First-principles data

crystal & symmetry & system & functional & refractive index at 193 nm on HSE06's bands & birefringence at 193 nm on HSE06's bands \\
\hline
YPdF$_{6}$ & P$\bar{1}$, triclinic & wavelength: 193 & hybrid DFT (HSE06) & 1.78 & 0.920 \\